LDA predicts that a neutral chlorine vacancy (V_Cl) in Hg3As2Cl2 (P-1) (supercell of 35 atoms) (remark: doubtful) has a net spin magnetisation per cell of 0.056 Bohr magnetons and a maximum atom-resolved spin moment of 0.053 Bohr magnetons.

r²SCAN predicts that bismuth at the platinum position (Bi_Pt) in L12 PtNi3 (Pm-3m) (1-in-8 replacement) (remark: doubtful) has a net spin magnetisation per cell of 21.05 Bohr magnetons.